1. SnHfGeSiO8 in P2, No. 3: LDA (remark: doubtful: it includes the strain energy of another functional's geometry) formation energy referenced to the P2 phases of SnGe2SiO8 and SnHf2SiO8 37.52 meV atom⁻¹